DFT results

With HSE06-D3(BJ)//r2SCAN+rVV10, we obtain for the reaction Hf(NEtMe)4 → HfC12H32N4(H)* (in which the surface's O-H bond parts, with what it took from the surface in brackets; Hf(NEtMe)4 = tetrakis(ethylmethylamido)hafnium) at a full inhibitor layer of (dimethylamino)trimethylsilane (bound by SiMe3(NMe2) + H* → SiC3H9* + C2H7N; 2.5 per nm²) on amorphous HfO2 surface with an OH density of 6.7 nm⁻² (1.19 nm² cell) (remark: not checked against measurements; a product has no bond to the surface, and might desorb; one patch of a glass that a learned potential made) an adsorbed-product state energy with respect to the isolated reactants of -0.65 eV.
With optB88-vdW//rev-vdW-DF2, we obtain for the surface reaction Mo(CH2CHCH2)4_ads → Mo(CH2CHCH2)3_ads + CH2CHCH2_ads over Mo(110) (remark: this method puts whole depositions too far uphill) a reaction energy with each species adsorbed separately of -4.08 eV.
With rev-vdW-DF2, we obtain for the reaction Me-amd* + H2O* → HMe-amd* + OH* on Ni(111) (HMe-amd: N,N'-dimethylacetamidine, Me-amd: N,N'-dimethylacetamidinate) (remark: not checked against measurements) a reaction energy with each species adsorbed separately of -0.19 eV.
With r2SCAN on r2SCAN+rVV10 geometries, we obtain for the reaction Si-N + HF → Si-F + H-N of one molecule with one Si-N bond in amorphous Si4O5N2 (mean over 3 typical bonds) (remark: the same calculation in r2SCAN+rVV10 missed its lab check on reaction energies; a learned potential made the glass; at some sites the attacked bond doesn't fully break) an energy change on reaction, starting from the free gas and the gas-free glass (negative when favoured) of 0.25 eV.
With HSE06-D3(BJ)//r2SCAN+rVV10, we obtain for the reaction C4H7O2* + H* → nPrCOOH at a full inhibitor layer of butanoic acid (bound by nPrCOOH + OH* → C4H7O2* + H2O; 4.5 per nm²) on amorphous Al2O3 with 7.2 OH per nm² (1.11 nm² cell) (remark: r2SCAN+rVV10 missed its lab check on layers' densities and losses; one patch of a glass that a learned potential made; other bonds change too; the slab has a lower form) an overall reaction energy to the desorbed, non-interacting products of 2.23 eV and an E_des of the gaseous product of 1.24 eV.
With r2SCAN+rVV10//rev-vdW-DF2, we obtain for the step in which adsorbed CH3NC(CH3)NCH2O and adsorbed O react to give adsorbed CH3NC(CH3)NCHO and adsorbed OH on Cu(111) (remark: not checked against measurements) a reaction energy with each species adsorbed separately of -0.85 eV.
With HSE06-D3(BJ)//r2SCAN+rVV10, we obtain for the reaction H2(g) + Cl* → H* + HCl(g) (exchange with a surface group; the two bonds swap partners) at a surface Ge atom next to Si on Si(001) surface with a 2×1 surface unit cell and Cl termination (2.36 nm² cell) (remark: not checked against measurements; other bonds change too) a net reaction energy including product desorption, from separated reactants to separated products of 0.52 eV, a ΔE_rxn from the separated reactants to the adsorbed products, prior to desorption of 0.34 eV and a desorption energy of the gas-phase product of 0.18 eV.
With RPBE//rev-vdW-DF2, we obtain for the step with initial state cyclo[C(CHC)CCCHCH]* and final state CCHCHC(C)CHC* on Rh (211) (remark: not checked against measurements) a reaction energy with each species adsorbed separately of -0.37 eV.
Calculations on the reaction chd* → cyclo[CH2CHCHCHCHCH]* + H* on N/Ti-terminated TiN(100) (chd: 1,3-cyclohexadiene) with rev-vdW-DF2 (remark: not checked against measurements) yield a reaction energy with each species adsorbed separately of 0.23 eV.
With rev-vdW-DF2 on r2SCAN+rVV10 geometries, we obtain for the reaction Si-Si + HF → Si-F + H-Si of one molecule with one Si-Si bond in non-crystalline SiOₓ of composition x = 1.75 (Si40O70 cell) (lowest found in a search over such bonds) (remark: the same calculation in r2SCAN+rVV10 missed its lab check on reaction energies; the glass is a bond-switching model) an energy change on reaction, starting from the free gas and the gas-free glass (negative when favoured) of -1.62 eV.
With optB88-vdW//r2SCAN+rVV10, we obtain for the reaction AlMe2(OiPr) → AlMe(OiPr)* + Me* (AlMe2(OiPr) = isopropoxodimethylaluminium) at a full inhibitor layer of acetic acid (bound by AcOH → C2H3O2* + ½ H2; 7.6 per nm²), less one molecule per cell, on clean ruthenium (0001) surface (1.57 nm² cell) (remark: not checked against measurements) an adsorbed-product state energy with respect to the isolated reactants of -1.68 eV.
With optB88-vdW//rev-vdW-DF2, we obtain for the reaction Hf(N(CH3)2)2N* + H* → Hf(N(CH3)2)N* + HN(CH3)2* on Hf/N-terminated HfN(100) (remark: this method puts whole depositions too far uphill; the program warned about an electronic state) a reaction energy with each species adsorbed separately of 1.64 eV.
With rev-vdW-DF2, we obtain for the reaction Ta(N(CH3)2)4(NH)* → Ta(N(CH3)2)4N* + H* on N-terminated ε-TaN(10-11) (remark: this method puts whole depositions too far uphill) a reaction energy with each species adsorbed separately of -0.98 eV.
Calculations on dissociation of adsorbed Al(CH3)ClI into Al(CH3)I* and Cl* on Al-terminated Al3Ti(110) with rev-vdW-DF2 (remark: this method puts whole depositions too far uphill) yield a reaction energy with each species adsorbed separately of 0.19 eV.
With HSE06-D3(BJ)//r2SCAN+rVV10, we obtain for the reaction O-H* + RuCpEt(CO)2 → O-RuEt(CO)2* + CpH (RuCpEt(CO)2 = dicarbonyl(cyclopentadienyl)(ethyl)ruthenium) on β-Si3N4(0001) surface terminated with 6.0 OH nm⁻² and 6.0 NH nm⁻² (1.50 nm² cell) (remark: not checked against measurements; the slab has a lower form) an adsorbed-product state energy with respect to the isolated reactants of 0.29 eV, a net reaction energy with reactants and products at infinite separation of 1.22 eV and an E_des of the gaseous product of 0.94 eV.
With r2SCAN on r2SCAN+rVV10 geometries, we obtain for the reaction Si-O + NH3 → Si-NH2 + H-O of one molecule with one Si-O bond in organosilicate glass (SiCOH) with CH2 as a quarter of its bridges (modelled as Si32C16O48H32) (at one 1.62 Å bond picked for a low transition state, with the attacked Si bonded to 4 O, and the leaving O to 2 Si at an angle of 162° to the bond) (remark: the same calculation in r2SCAN+rVV10 missed its lab check on reaction energies; the glass is a bond-switching model) an energy change on reaction, starting from the free gas and the gas-free glass (negative when favoured) of 0.39 eV.